IrMo2O6 in P-3m1, trigonal, at 7.5 GPa by DFT (r2SCAN) (remark: not the ground state) => volume strain εV -2.380 %
Ir3Si in I4/mcm, tetragonal, +4.5% biaxial strain in the (001) plane by DFT (r2SCAN) => unit-cell edge length a 5.491 Å, unit-cell parameter c 7.663 Å, mass per unit volume 17.39 g cm⁻³, mean distance to the closest neighbouring atom 2.472 Å, shortest Si–X distance (X in the first shell) 2.380 Å, distance from silicon to the furthest atom in its first coordination sphere 2.745 Å; vs experiment: unstrained Ir3Si (I4/mcm): density 18.511 g/cm³ (X-ray); unstrained Ir3Si (U3Si type, I4/mcm): a = 5.222, c = 7.954 Å